1. W3GeSi5 in Fmm2, (010) surface, 20.7 Å film: PW91 density of states within about 0.2 eV of the Fermi energy 0.384 states/eV per atom
2. ω-Zr in P6/mmm: r2SCAN meta-GGA density of states within about 0.2 eV of the Fermi energy 0.872 states/eV per atom, average Fermi velocity 3.461 10⁵ m/s
3. CGeSi2(11-20) surface in R3m, 10.1 Å film: r2SCAN meta-GGA density of states within about 0.2 eV of the Fermi energy 0.251 states/eV per atom
4. CaClMoS2(100) surface in I-4m2, 5.7 Å film: DFT (PBE) density of states within about 0.2 eV of the Fermi energy 0.444 states/eV per atom